First-principles data

Compound & Symmetry & Method & E − E(Pm-3 ordering) [meV atom⁻¹] \\
\hline
trigonal F$_{6}$RaRb & P-3 & r2SCAN+SOC & -118.5 \\